Simulation summary

We ran r²SCAN+rVV10 on a single Mn adatom at a close-packed step on vicinal Ir(100) and found that its distance to the nearest Ir atom (at the step's foot) is 2.60 Å, its Bader charge (at the step's foot) is 0.91 e and its magnitude of its Hirshfeld spin moment (at the step's foot) is 4.34 μB.